DFT results

formula; space group; case; functional; remark; result
baddeleyite (zirconia); -; Cu substitutional on Zr, charge +2, spin 3/2, about C1 symmetry, nucleus: O with 3 Zr at 2.08 to 2.18 Å and 1 O at 2.28 Å, 4.97 Å from the atom with the most spin; DFT-HSE06; "a lower, rearranged state exists; the ground state is unsure"; "¹⁷O A_iso -16.2 MHz; ¹⁷O axial hyperfine parameter b with A∥ = a + 2b -13.9 MHz; eQV_zz/h at the ¹⁷O nucleus -3.51 MHz; EFG asymmetry (Vxx − Vyy)/Vzz 0.27; Voronoi spin population of the atom 0.250 electrons; s-projected spin magnetization within the atom's PAW sphere 0.008 electrons"
alpha-quartz SiO2; P3221; interstitial Ir, charge +1, spin 1, about C2 symmetry, nucleus: O with 2 Si at 1.66 to 1.67 Å and 1 Ir at 2.08 Å, 2.08 Å from the atom with the most spin, mean of 2 alike; DD-PBE0 on HSE06 geometries; -; "¹⁷O A_iso 0.23 MHz; ¹⁷O axial hyperfine parameter b with A∥ = a + 2b -0.65 MHz; eQV_zz/h at the ¹⁷O nucleus 5.80 MHz; Voronoi spin population of the atom 0.007 electrons"